First-principles data

## AlMe3 adsorbed on amorphous Si2N2O with 1.7 NH2, 3.4 OH and 3.4 NH per nm², coverage 0.85 per nm², intact
ωB97M-V//r2SCAN+rVV10 results
remark: not checked against measurements; one small patch, and a learned potential made the glass; the surface is metastable, as it has a lower form
adsorption energy with respect to half a free trimethylaluminium dimer: -0.89 eV

## F_ad on CoSi₂(111) (Si termination), 2.0 F atoms/nm², most stable site
r2SCAN+rVV10 on rescaled rev-vdW-DF2 geometries results
remark: the same calculation in rev-vdW-DF2 missed its lab check on pure metals; the thin clean slab is slightly more stable with its upper planes slid
adsorption energy (F taken from gaseous HF minus ½ H2, negative if exothermic): -1.26 eV

## AlMe3 adsorbed on GaAs(100)-(2×2), ending in As dimers with one H each, coverage 0.78 per nm², intact
rev-vdW-DF2//r2SCAN+rVV10 results
remark: not checked against measurements
adsorption energy with respect to half a free trimethylaluminium dimer: -0.32 eV

## AlMe3 adsorbed on bare anatase TiO2(001), coverage 0.78 per nm², intact
ωB97M-V//r2SCAN+rVV10 results
remark: not checked against measurements; the real surface's reconstruction is left out; at best metastable, as a reacted form is lower in r2SCAN+rVV10; a bond of the surface opens
adsorption energy with respect to half a free trimethylaluminium dimer: -1.98 eV

## one Ne atom on free-standing graphene with a six-atom hole (one ring)
HSE06-D3(BJ) on r2SCAN+rVV10 geometries results
remark: r2SCAN+rVV10 missed its lab check on the few such cases measured
adsorption energy at the physisorption minimum (negative for binding): -0.042 eV

## one molecule of HF on freestanding holey graphene with one carbon hexagon removed and the 6 C atoms bordering the hole exchanged for O
RPBE-D3(0) on r2SCAN+rVV10 geometries results
remark: r2SCAN+rVV10 missed its lab check on the few such cases measured
adsorption energy at the physisorption minimum (negative for binding): -0.252 eV

## AlCl₃ on the bare GaN(101̄0) surface, coverage 1.01 per nm², intact
ωB97M-V//r2SCAN+rVV10 results
remark: not checked against measurements; at best metastable, as a reacted form is lower in r2SCAN+rVV10
E_ads (vs. ½ Al₂Cl₆): -2.91 eV

## atomic N on the Si-terminated tetragonal MoSi2(112) surface, 1.2 N atoms/nm², most stable site
BEEF-vdW on rescaled rev-vdW-DF2 geometries results
remark: the same calculation in rev-vdW-DF2 missed its lab check on pure metals
energy of adsorption per nitrogen atom from NH₃ gas with 3/2 H₂ gas given off (negative for an exothermic process): -0.01 eV

## AlMe2Cl adsorbed on a free monolayer of WS2, coverage 0.72 per nm², intact
ωB97M-V//r2SCAN+rVV10 results
remark: not checked against measurements
ΔE_ads relative to ½ [Al(CH3)2Cl]2(g): 0.06 eV

## C_ad on RuAl(100) (Al termination), 1.4 C atoms/nm², most stable site
r2SCAN+rVV10 on rescaled rev-vdW-DF2 geometries results
remark: the same calculation in rev-vdW-DF2 missed its lab check on pure metals
reaction energy ΔE for CH₄(g) + * → C* + 2 H₂(g) (negative if exothermic): 2.69 eV

## atomic Si on the Ir(100) surface, 1.7 Si atoms/nm², most stable site
RPBE on rescaled rev-vdW-DF2 geometries results
remark: the same calculation in rev-vdW-DF2 missed its lab check on pure metals; the real surface reconstructs, unlike this one
adsorption energy (Si taken from solid Si, negative if exothermic): -2.14 eV

## AlMe3 adsorbed on chlorinated monoclinic HfO2(-111), with 2.3 terminal Cl and 6.9 bridging Cl per nm², coverage 0.76 per nm², intact
r2SCAN+rVV10 results
remark: not checked against measurements
adsorption energy with respect to half a free trimethylaluminium dimer: -0.05 eV

## AlMe2Cl adsorbed on fluorinated bixbyite Y2O3(111), with 9.3 F per nm², coverage 0.52 per nm², intact
RPBE-D3//r2SCAN+rVV10 results
remark: not checked against measurements; one of several forms of this termination
ΔE_ads relative to ½ [Al(CH3)2Cl]2(g): -1.48 eV

## AlCl₃ on α-cristobalite SiO₂(101) with 4.9 OCH₃/nm², coverage 0.61 per nm², intact
ωB97M-V//r2SCAN+rVV10 results
remark: not checked against measurements; at best metastable, as a reacted form is lower in r2SCAN+rVV10
E_ads (vs. ½ Al₂Cl₆): -1.01 eV

## AlMe3 adsorbed on hydroxylated MgO(111), with 13.1 bridging OH per nm², coverage 1.09 per nm², intact
r2SCAN+rVV10 results
remark: not checked against measurements
adsorption energy with respect to half a free trimethylaluminium dimer: -1.13 eV

## AlMe3 adsorbed on bare Ti(0001), coverage 0.84 per nm², intact
rev-vdW-DF2 results
remark: the same calculation in r2SCAN+rVV10 missed its lab check; the program warned about an electronic state; at best metastable, as a reacted form is lower in r2SCAN+rVV10
adsorption energy with respect to half a free trimethylaluminium dimer: -2.05 eV

## AlMe2Cl adsorbed on Ge(111), with one H on each top Ge atom, coverage 0.80 per nm², intact
r2SCAN+rVV10 results
remark: not checked against measurements
ΔE_ads relative to ½ [Al(CH3)2Cl]2(g): 0.22 eV

## clean Si(001)-(2×1) with its surface layer replaced by Ge, reaction As4(g) → As4* (adsorption of a growth species), 2.36 nm² cell
rev-vdW-DF2//r2SCAN+rVV10 results
remark: not checked against measurements
energy of the adsorbed system relative to the separated surface and adsorbate: -1.24 eV

## complex of one N₂ molecule with a free-standing hexagonal BN monolayer whose pore (one missing six-atom ring) is lined by 6 H atoms, one per rim atom
RPBE-D3(0) on r2SCAN+rVV10 geometries results
remark: r2SCAN+rVV10 missed its lab check on the few such cases measured
adsorption energy at the physisorption minimum (negative for binding): -0.111 eV

## adatom of carbon on the (100)-oriented rhodium surface, 1.7 C atoms/nm², most stable site
rev-vdW-DF2 results
remark: this method missed its lab check on pure metals
reaction energy ΔE for CH₄(g) + * → C* + 2 H₂(g) (negative if exothermic): 0.59 eV

## AlMe2Cl adsorbed on hydroxylated α-Al2O3(0001), with 5.1 terminal OH and 5.1 bridging OH per nm², coverage 0.73 per nm², intact
ωB97M-V//r2SCAN+rVV10 results
remark: not checked against measurements
ΔE_ads relative to ½ [Al(CH3)2Cl]2(g): -1.17 eV

## one He atom on free-standing graphene with a 21.8° tilt boundary of pentagons and heptagons
RPBE-D3(0) on r2SCAN+rVV10 geometries results
remark: r2SCAN+rVV10 missed its lab check on the few such cases measured
adsorption energy at the physisorption minimum (negative for binding): -0.026 eV

## AlMe2Cl adsorbed on β-Si3N4(0001) with 6.0 Cl and 6.0 NH per nm², coverage 0.67 per nm², intact
RPBE-D3//r2SCAN+rVV10 results
remark: not checked against measurements; at best metastable, as a reacted form is lower in r2SCAN+rVV10
ΔE_ads relative to ½ [Al(CH3)2Cl]2(g): 0.22 eV

## surface-bound Cl atom on a slab of IrAl(110) with Al and Ir in the top layer, 2.0 Cl atoms/nm², most stable site
RPBE on rescaled rev-vdW-DF2 geometries results
remark: the same calculation in rev-vdW-DF2 missed its lab check on pure metals
adsorption energy (Cl taken from gaseous HCl minus ½ H2, negative if exothermic): -0.53 eV